Calculated properties

- amorphous SiO₂ with a methylated surface, used as a model of SiOCH, having 2.8 Si-CH₃ and 1.4 OH per square nanometer, reaction C3H9Si* + H2 → C3H10Si + H* at a full inhibitor layer of hexamethyldisilazane (bound by SiMe3(NHSiMe3) + H* → SiC3H9* + SiC3H11N; 0.7 per nm²), 1.45 nm² supercell, gas pressure 10 Pa: transition-state theory on ωB97M-V//r2SCAN+rVV10 (remark: r2SCAN+rVV10 missed its lab check on layers' densities and losses; one patch of a glass that a learned potential made; the slab may have a lower form) log10 of the net rate per site in s⁻¹, ignoring competing reactions (150 °C) -29.6, log10 of the net rate per site in s⁻¹, ignoring competing reactions (250 °C) -23.4, log10 of the net rate per site in s⁻¹, ignoring competing reactions (350 °C) -19.2, log10 of the net rate per site in s⁻¹, ignoring competing reactions (450 °C) -16.2